First-principles data

rev-vdW-DF2 predicts that Rh(acac)(CO)2 adsorbed on Rh(111) precovered with 3.8 NH per nm² (1.57 nm² cell, acac: acetylacetonate) has a net Bader charge on the adsorbate of -0.46 e, a work function change on adsorption of 0.05 eV and a highest harmonic wavenumber of the adsorbate of 3039 cm-1. LAK on r2SCAN geometries gives an O atom (neighbours Ga at 1.80 Å (which has 3 O), Zn at 1.93 Å (4 O), Zn at 1.95 Å (4 O); 2.88 Å from the defect) at an O vacancy holding two H (charge 0; as two H on metals; the missing O was bonded to 2 Ga and 1 Zn; nearest metals Ga at 1.7 Å, Ga at 1.9 Å, Zn at 3.4 Å, In at 3.9 Å and Ga at 4.1 Å) in amorphous InGaZnO4 of low density (5.24 g/cm³) (remark: such values missed their lab check; a learned potential made the glass) a quadrupole coupling C_Q of ¹⁷O of -4.64 MHz and a field-gradient asymmetry η of 0.81. PBE0-D3(BJ)//ωB97X-D3(BJ) gives SnF4⁻ formation through loss of neutral CO in DEA to gaseous SnF4(CO) (remark: not checked against measurements) a thermochemical threshold energy at 0 K of -2.23 eV. r2SCAN on r2SCAN+rVV10 geometries predicts that reacted NF3 (split into NO (with O from the slab, with no bond to the surface) and 3 × F (on Hf)) on bare monoclinic HfO2(-111) (coverage 0.76 per nm²) (remark: other products may be lower) has a shift of the vacuum level by the adsorbate (relative to the adsorbate-free surface) of -0.18 eV.